DFT results

Calculations on H2 adsorbed on amorphous HfO2 with 6.7 OH per nm², carrying the product of O-H* + MoO2Br2 → O-MoO2Br* + HBr (1.19 nm² cell) with r2SCAN+rVV10 (remark: one patch of a glass that a learned potential made) yield a shortest distance from the molecule's H to the surface's Hf of 2.93 Å and a net molecular charge in the adsorbed state (Bader partitioning) of 0.00 e.